{"compound": "4H-carborundum", "space_group": "P6_3mc", "system": "Mg_Si center, 4H structure, k site of the Si sublattice, defect charge -2, 1e20 defects per cm³, phonon-carrier scattering excluded", "method": "r2SCAN + T-matrix and Boltzmann transport", "remark": "this method missed its lab check on dopants that give free carriers; the defect's scattering is probably a little low", "mean defect scattering rate of 2 THz phonons [ns⁻¹]": 0.077, "mean defect scattering rate of 3 THz phonons [ns⁻¹]": 0.38, "mean defect scattering rate of 4 THz phonons [ns⁻¹]": 1.3, "mean defect scattering rate of 6 THz phonons [ns⁻¹]": 13, "mean defect scattering rate of 8 THz phonons [ns⁻¹]": 120, "mean defect scattering rate of 12 THz phonons [ns⁻¹]": 59}
{"compound": "hydroxylated α-Al2O3(0001) slab carrying 15.3 bridging OH groups per square nanometer of surface", "system": "surface O atom (bonded to 2 H and 2 Al; donating an H bond to Br, donating 2 H bonds to O; level with the adsorbate-free surface's top heavy atom) beside reacted HBr (split into Br (with no bond to the surface) and H (on O)), adsorbed at a surface density of 0.73 × 10¹⁴ per cm²", "method": "r2SCAN ΔSCF on r2SCAN+rVV10 geometries", "remark": "its lab check passed, but had no case like this; other products may be lower", "O 1s XPS peak position on a binding-energy scale zeroed at the adsorbate-free surface's vacuum level and calibrated with one measured line [eV]": 537.46, "ΔBE(O 1s) vs. the substrate peak [eV]": 3.22, "O 1s initial-state shift vs. the substrate line [eV]": 2.58, "final-state contribution to the O 1s core-level shift relative to the substrate peak [eV]": 0.64}
{"compound": "hydroxylated monoclinic ZrO2(-111), with 4.5 bridging OH per nm²", "system": "surface Zr atom (bonded to 6 O, and to O of the adsorbate; 1.2 Å below the adsorbate-free surface's top heavy atom) beside reacted EtCOOH (split into C3H5O2 (on Zr) and H (on O)), coverage 0.75 per nm²", "method": "PBEsol ΔSCF on r2SCAN+rVV10 geometries", "remark": "its lab check passed, but had no case like this; other products may be lower; less sure for a transition metal in a compound", "ΔBE(Zr 3d5/2) vs. the substrate peak [eV]": 0.30}
{"compound": "gas-phase dissociation Al(iPr) → Al + iPr", "method": "PBE0-D3(BJ)//ωB97X-D3(BJ)", "remark": "not checked against measurements", "bond dissociation energy D_0 [eV]": 2.41}